Calculations on Hf3Zr2TaN6 in P3m1 with DFT (r2SCAN) yield a cell volume per atom of 11.6 Å^3/atom.
With PET-OMAD-S (machine-learned potential), we obtain for LuMoN3 in Ama2 a cell volume per atom of 13.8 Å^3/atom.
With DFT-PBEsol, we obtain for Ta8Ru3Cd in P4/mmm a cell volume per atom of 16.8 Å^3/atom.
Calculations on Na2IrF6 in P-31m (P = 5 GPa) with DFT (r2SCAN) yield a cell volume per atom of 12.2 Å^3/atom.